Relaxed structures from a DFT study of the reaction Zn(C2H5)2(g) → ZnC2H5* + C2H5* (dissociative adsorption; ZnC2H5 goes to the N atom and C2H5 to the Ga atom) at two bonded surface atoms (bare Ga and bare N) on clean GaN(11-20)

They can include metastable forms, forms that only their symmetry keeps from distorting, and reference structures, such as a clean host or a free molecule. Many lattices were held, and may come from another functional. Learned potentials proposed many of the starting structures, and made any amorphous part.

A slab (40 Ga, 16 H and 40 N atoms), relaxed in r2SCAN+rVV10 with the first 32 atoms held:
96
Lattice="11.0051 0 0 0 10.3482 0 0 0 27.5" pbc="T T F"
H 3.844 2.071 6
H 9.347 2.071 6
H 1.658 4.658 6
H 7.161 4.658 6
H 3.844 7.245 6
H 9.347 7.245 6
H 1.658 9.832 6
H 7.161 9.832 6
H 1.394 2.281 6.458
H 6.897 2.281 6.458
H 4.109 4.868 6.458
H 9.611 4.868 6.458
H 1.394 7.455 6.458
H 6.897 7.455 6.458
H 4.109 10.042 6.458
H 9.611 10.042 6.458
Ga 0.917 0 7.284
Ga 6.42 0 7.284
N 0.917 1.949 7.284
N 6.42 1.949 7.284
Ga 4.585 2.587 7.284
Ga 10.088 2.587 7.284
N 4.585 4.536 7.284
N 10.088 4.536 7.284
Ga 0.917 5.174 7.284
Ga 6.42 5.174 7.284
N 0.917 7.123 7.284
N 6.42 7.123 7.284
Ga 4.585 7.761 7.284
Ga 10.088 7.761 7.284
N 4.585 9.71 7.284
N 10.088 9.71 7.284
Ga 3.648 0.026 8.874
Ga 9.15 0.026 8.875
N 3.688 1.973 8.895
N 9.191 1.974 8.896
Ga 1.854 2.614 8.875
Ga 7.356 2.614 8.875
N 1.814 4.561 8.896
N 7.317 4.561 8.896
Ga 3.648 5.201 8.875
Ga 9.151 5.201 8.875
N 3.689 7.148 8.895
N 9.191 7.148 8.895
Ga 1.855 7.787 8.875
Ga 7.357 7.787 8.875
N 1.814 9.734 8.895
N 7.316 9.735 8.896
Ga 0.905 0.029 10.467
Ga 6.406 0.03 10.469
N 0.936 1.981 10.467
N 6.438 1.981 10.467
Ga 4.596 2.616 10.469
Ga 10.099 2.616 10.469
N 4.566 4.568 10.468
N 10.069 4.568 10.468
Ga 0.905 5.204 10.469
Ga 6.406 5.203 10.468
N 0.936 7.156 10.467
N 6.438 7.155 10.467
Ga 4.597 7.791 10.468
Ga 10.1 7.791 10.469
N 4.565 9.743 10.467
N 10.068 9.743 10.467
Ga 3.652 0.023 12.113
Ga 9.153 0.022 12.113
N 3.671 1.97 12.083
N 9.173 1.97 12.082
Ga 1.849 2.609 12.114
Ga 7.351 2.609 12.114
N 1.831 4.556 12.083
N 7.332 4.556 12.082
Ga 3.652 5.196 12.114
Ga 9.154 5.196 12.114
N 3.671 7.143 12.081
N 9.174 7.143 12.081
Ga 1.85 7.784 12.114
Ga 7.353 7.783 12.114
N 1.831 9.731 12.081
N 7.333 9.73 12.082
Ga 0.734 0.149 13.459
Ga 6.238 0.149 13.461
Ga 4.765 2.737 13.463
Ga 10.268 2.736 13.463
Ga 0.737 5.323 13.463
Ga 6.238 5.323 13.463
Ga 4.766 7.911 13.46
Ga 10.27 7.909 13.46
N 0.936 1.962 13.673
N 6.438 1.962 13.673
N 4.564 4.55 13.675
N 10.067 4.55 13.673
N 0.938 7.136 13.673
N 6.439 7.136 13.673
N 4.564 9.723 13.672
N 10.067 9.722 13.671

A slab (4 C, 40 Ga, 26 H, 40 N and 1 Zn atoms), relaxed in r2SCAN+rVV10 with the first 32 atoms held:
111
Lattice="11.0051 0 0 0 10.3482 0 0 0 27.5" pbc="T T F"
H 3.844 2.071 6
H 9.347 2.071 6
H 1.658 4.658 6
H 7.161 4.658 6
H 3.844 7.245 6
H 9.347 7.245 6
H 1.658 9.832 6
H 7.161 9.832 6
H 1.394 2.281 6.458
H 6.897 2.281 6.458
H 4.109 4.868 6.458
H 9.611 4.868 6.458
H 1.394 7.455 6.458
H 6.897 7.455 6.458
H 4.109 10.042 6.458
H 9.611 10.042 6.458
Ga 0.917 0 7.284
Ga 6.42 0 7.284
N 0.917 1.949 7.284
N 6.42 1.949 7.284
Ga 4.585 2.587 7.284
Ga 10.088 2.587 7.284
N 4.585 4.536 7.284
N 10.088 4.536 7.284
Ga 0.917 5.174 7.284
Ga 6.42 5.174 7.284
N 0.917 7.123 7.284
N 6.42 7.123 7.284
Ga 4.585 7.761 7.284
Ga 10.088 7.761 7.284
N 4.585 9.71 7.284
N 10.088 9.71 7.284
Ga 3.648 0.025 8.872
Ga 9.148 0.026 8.873
N 3.687 1.973 8.893
N 9.191 1.973 8.895
Ga 1.854 2.615 8.873
Ga 7.357 2.621 8.876
N 1.817 4.562 8.897
N 7.306 4.566 8.908
Ga 3.653 5.202 8.876
Ga 9.141 5.199 8.874
N 3.686 7.147 8.895
N 9.19 7.146 8.893
Ga 1.852 7.787 8.874
Ga 7.355 7.784 8.876
N 1.814 9.735 8.895
N 7.317 9.732 8.892
Ga 0.901 0.03 10.463
Ga 6.415 0.027 10.467
N 0.935 1.983 10.467
N 6.446 1.979 10.469
Ga 4.61 2.611 10.454
Ga 10.097 2.618 10.468
N 4.576 4.561 10.472
N 10.064 4.568 10.467
Ga 0.899 5.205 10.466
Ga 6.42 5.206 10.521
N 0.929 7.157 10.465
N 6.436 7.155 10.461
Ga 4.603 7.792 10.462
Ga 10.09 7.789 10.469
N 4.568 9.745 10.462
N 10.067 9.742 10.466
Ga 3.652 0.02 12.103
Ga 9.152 0.018 12.112
N 3.672 1.976 12.067
N 9.181 1.964 12.087
Ga 1.85 2.616 12.104
Ga 7.363 2.628 12.115
N 1.847 4.564 12.08
N 7.301 4.563 12.123
Ga 3.676 5.212 12.072
Ga 9.127 5.186 12.111
N 3.66 7.145 12.071
N 9.167 7.138 12.083
Ga 1.844 7.789 12.105
Ga 7.329 7.755 12.128
N 1.83 9.736 12.075
N 7.339 9.715 12.073
Ga 6.237 0.118 13.443
Ga 4.781 2.697 13.435
Ga 0.728 5.334 13.441
Ga 4.783 7.905 13.435
Ga 0.741 0.155 13.456
Ga 10.278 2.737 13.459
Ga 10.26 7.911 13.455
N 6.438 1.933 13.656
N 0.955 1.971 13.681
N 4.566 4.55 13.685
N 10.075 4.548 13.654
N 0.938 7.145 13.672
N 6.414 7.123 13.661
N 4.551 9.721 13.664
N 10.074 9.727 13.672
Ga 6.509 5.236 13.846
Zn 3.524 4.97 15.167
H 7.686 3.607 15.438
C 7.263 4.607 15.558
H 8.092 5.282 15.799
H 0.412 4.792 16.081
H 5.439 3.868 16.506
H 2.176 6.525 16.531
C 6.228 4.617 16.678
C 2.422 5.465 16.658
H 5.742 5.597 16.781
H 1.354 3.564 16.913
C 1.152 4.638 16.874
H 3.08 5.393 17.533
H 6.655 4.378 17.658
H 0.662 4.916 17.813

A slab (4 C, 40 Ga, 26 H, 40 N and 1 Zn atoms), relaxed in r2SCAN+rVV10 with the first 32 atoms held:
111
Lattice="11.0051 0 0 0 10.3482 0 0 0 27.5" pbc="T T F"
H 3.844 2.071 6
H 9.347 2.071 6
H 1.658 4.658 6
H 7.161 4.658 6
H 3.844 7.245 6
H 9.347 7.245 6
H 1.658 9.832 6
H 7.161 9.832 6
H 1.394 2.281 6.458
H 6.897 2.281 6.458
H 4.109 4.868 6.458
H 9.611 4.868 6.458
H 1.394 7.455 6.458
H 6.897 7.455 6.458
H 4.109 10.042 6.458
H 9.611 10.042 6.458
Ga 0.917 0 7.284
Ga 6.42 0 7.284
N 0.917 1.949 7.284
N 6.42 1.949 7.284
Ga 4.585 2.587 7.284
Ga 10.088 2.587 7.284
N 4.585 4.536 7.284
N 10.088 4.536 7.284
Ga 0.917 5.174 7.284
Ga 6.42 5.174 7.284
N 0.917 7.123 7.284
N 6.42 7.123 7.284
Ga 4.585 7.761 7.284
Ga 10.088 7.761 7.284
N 4.585 9.71 7.284
N 10.088 9.71 7.284
Ga 3.645 0.025 8.872
Ga 9.151 0.026 8.874
N 3.687 1.973 8.893
N 9.192 1.974 8.896
Ga 1.852 2.62 8.874
Ga 7.361 2.616 8.872
N 1.81 4.565 8.905
N 7.316 4.562 8.899
Ga 3.645 5.199 8.88
Ga 9.154 5.2 8.88
N 3.687 7.146 8.894
N 9.189 7.147 8.893
Ga 1.852 7.784 8.875
Ga 7.357 7.786 8.873
N 1.814 9.733 8.893
N 7.317 9.733 8.893
Ga 0.905 0.029 10.466
Ga 6.407 0.027 10.462
N 0.939 1.981 10.466
N 6.441 1.98 10.465
Ga 4.601 2.616 10.457
Ga 10.105 2.619 10.468
N 4.57 4.567 10.484
N 10.071 4.568 10.471
Ga 0.909 5.203 10.502
Ga 6.414 5.204 10.48
N 0.933 7.155 10.462
N 6.433 7.154 10.462
Ga 4.593 7.787 10.466
Ga 10.099 7.787 10.466
N 4.565 9.741 10.465
N 10.07 9.741 10.463
Ga 3.645 0.019 12.106
Ga 9.158 0.023 12.108
N 3.668 1.97 12.07
N 9.187 1.969 12.082
Ga 1.841 2.622 12.108
Ga 7.374 2.609 12.099
N 1.822 4.566 12.111
N 7.344 4.554 12.088
Ga 3.641 5.194 12.115
Ga 9.184 5.195 12.13
N 3.662 7.139 12.083
N 9.165 7.141 12.074
Ga 1.829 7.774 12.115
Ga 7.349 7.778 12.103
N 1.829 9.729 12.076
N 7.338 9.726 12.069
Ga 6.251 0.133 13.447
Ga 4.789 2.697 13.42
Ga 4.766 7.918 13.439
Ga 10.264 7.913 13.445
Ga 0.728 0.141 13.455
Ga 10.27 2.746 13.477
Ga 6.316 5.302 13.52
Ga 0.803 5.284 13.649
N 6.458 1.949 13.661
N 0.94 1.954 13.67
N 4.59 4.535 13.693
N 10.071 4.555 13.69
N 6.428 7.14 13.662
N 0.918 7.152 13.661
N 4.567 9.731 13.667
N 10.053 9.728 13.673
H 1.983 3.916 14.789
H 7.064 3.913 15.115
H 2.123 5.742 15.204
C 2.062 4.701 15.563
H 7.113 5.651 15.671
Zn 4.053 4.558 15.774
C 7.005 4.601 15.984
H 0.041 4.693 16.446
H 7.934 4.381 16.526
C 1.088 4.508 16.719
C 5.727 4.377 16.789
H 1.147 3.485 17.098
H 5.739 3.367 17.217
H 1.334 5.175 17.549
H 5.709 5.06 17.646

A slab (4 C, 40 Ga, 26 H, 40 N and 1 Zn atoms), relaxed in r2SCAN+rVV10 with the first 32 atoms held:
111
Lattice="11.0051 0 0 0 10.3482 0 0 0 27.5" pbc="T T F"
H 3.844 2.071 6
H 9.347 2.071 6
H 1.658 4.658 6
H 7.161 4.658 6
H 3.844 7.245 6
H 9.347 7.245 6
H 1.658 9.832 6
H 7.161 9.832 6
H 1.394 2.281 6.458
H 6.897 2.281 6.458
H 4.109 4.868 6.458
H 9.611 4.868 6.458
H 1.394 7.455 6.458
H 6.897 7.455 6.458
H 4.109 10.042 6.458
H 9.611 10.042 6.458
Ga 0.917 0 7.284
Ga 6.42 0 7.284
N 0.917 1.949 7.284
N 6.42 1.949 7.284
Ga 4.585 2.587 7.284
Ga 10.088 2.587 7.284
N 4.585 4.536 7.284
N 10.088 4.536 7.284
Ga 0.917 5.174 7.284
Ga 6.42 5.174 7.284
N 0.917 7.123 7.284
N 6.42 7.123 7.284
Ga 4.585 7.761 7.284
Ga 10.088 7.761 7.284
N 4.585 9.71 7.284
N 10.088 9.71 7.284
Ga 3.645 0.025 8.873
Ga 9.151 0.027 8.874
N 3.687 1.973 8.893
N 9.192 1.974 8.896
Ga 1.852 2.619 8.875
Ga 7.36 2.614 8.873
N 1.809 4.565 8.905
N 7.316 4.561 8.897
Ga 3.643 5.199 8.877
Ga 9.154 5.2 8.879
N 3.688 7.146 8.895
N 9.189 7.147 8.893
Ga 1.852 7.785 8.875
Ga 7.358 7.787 8.873
N 1.814 9.733 8.893
N 7.316 9.734 8.894
Ga 0.905 0.028 10.466
Ga 6.406 0.028 10.464
N 0.937 1.98 10.465
N 6.44 1.981 10.467
Ga 4.599 2.616 10.458
Ga 10.103 2.619 10.47
N 4.568 4.568 10.478
N 10.069 4.568 10.47
Ga 0.905 5.202 10.501
Ga 6.412 5.206 10.471
N 0.934 7.154 10.461
N 6.434 7.156 10.464
Ga 4.593 7.789 10.467
Ga 10.1 7.787 10.467
N 4.565 9.742 10.466
N 10.069 9.741 10.464
Ga 3.645 0.019 12.107
Ga 9.158 0.023 12.109
N 3.667 1.97 12.073
N 9.184 1.969 12.083
Ga 1.839 2.62 12.11
Ga 7.371 2.61 12.104
N 1.817 4.564 12.109
N 7.341 4.556 12.085
Ga 3.631 5.194 12.104
Ga 9.182 5.196 12.13
N 3.664 7.14 12.085
N 9.166 7.141 12.074
Ga 1.829 7.775 12.116
Ga 7.353 7.781 12.105
N 1.83 9.728 12.077
N 7.336 9.728 12.074
Ga 4.786 2.701 13.425
Ga 4.765 7.92 13.446
Ga 10.265 7.91 13.448
Ga 0.727 0.14 13.456
Ga 6.252 0.142 13.454
Ga 10.266 2.744 13.48
Ga 6.282 5.32 13.476
Ga 0.799 5.281 13.649
N 0.937 1.953 13.67
N 6.457 1.958 13.669
N 4.579 4.537 13.681
N 10.069 4.553 13.686
N 0.919 7.149 13.66
N 6.432 7.138 13.669
N 4.571 9.732 13.667
N 10.054 9.726 13.672
H 2.008 3.918 14.794
H 2.081 5.746 15.216
C 2.061 4.7 15.573
Zn 4.052 4.693 15.789
H 6.472 4.126 16.037
H 6.202 5.841 16.328
H 0.037 4.606 16.441
C 5.832 4.837 16.592
C 1.087 4.472 16.723
H 1.192 3.456 17.112
H 1.296 5.158 17.548
C 6.004 4.608 18.095
H 5.677 3.607 18.39
H 7.047 4.716 18.415
H 5.412 5.322 18.675
